Calculated properties

reaction Al(Me-amd)* → Al* + Me-amd* on Al-terminated NiAl(100), Me-amd: N,N'-dimethylacetamidinate / rev-vdW-DF2 (remark: this method missed its lab check) / forward barrier Ea,fwd, referenced to the adsorbed reactant: 0.70 eV
the aqueous cleavage of the Sn-O bond of Sn(CH3)2(OH)-OSn(OH)2CH3 (a cluster model of a tin-oxo resist) by water, 3 further explicit waters, in pure water, hydrolysis / PBE0-D3(BJ)/SMD//B3LYP-D4 (remark: this method missed its lab check; rough, as its top isn't a saddle; the metal has fewer neighbors than in many solids, so may react far more easily than its film; the metal may hold too few waters; ωB97M-V's barriers on metals are below measured ones; forms with a further bridge, which can be much lower, were left out) / Gibbs free energy barrier at 25 °C (largest rise from the reactants or any preceding minimum): 18.7 kJ mol⁻¹ / common logarithm of the transition-state theory (TST) rate per bond per second in pure water at 25 °C: 9.5